First-principles data

At the DFT-HSE06 level, CuGaAsBr [I212121] shows a calculated min. direct gap of 1.165 eV.

According to rev-vdW-DF2, ordered Hf₀.₅Ti₀.₅SeTe [P3m1] has a DOS near EF (about ±0.2 eV) of 0.324 states/eV per atom.

At the DFT-PBE level, an ultrathin sheet of InGe₂SbS₅ (biaxial in-plane strain ε = +2.4%) shows a conduction-band effective mass of 0.24 m_0.

According to DFT-PBE, ordered Si₀.₅Ge₀.₅ [Pm] (+2% (001) biaxial strain) has a direction-averaged in-plane stress σip (positive for tension) of 3.421 GPa.

At the PBE+U level, Sm₄NiCo₂O₁₀ [I4/mmm] shows a mean atomic volume of 11 Å³/atom.

At the MACE-MPA-0 (machine-learned potential) level, Ni₃FeSi₄ [R3] shows an elastic stiffness c44 of 97.56 GPa, a Poisson's ratio (Voigt–Reuss–Hill average) of 0.304, a polycrystalline longitudinal elastic wave velocity vl of 7.096 km s⁻¹, a polycrystalline transverse sound velocity of 3.763 km s⁻¹ and a Debye temperature from elastic constants of 564.0 K.

At the DFT-r2SCAN level, ordered Ge₀.₁₂₅Si₀.₈₇₅C [Cm] (at the lattice parameters of SnSi₇C₈) shows a harmonic average of the effective mass of holes over crystal directions of 0.657 m_0.

According to PET-MAD-S 1.6 (machine-learned potential), HfPtSi [Pnma] has a B0 of 177 GPa.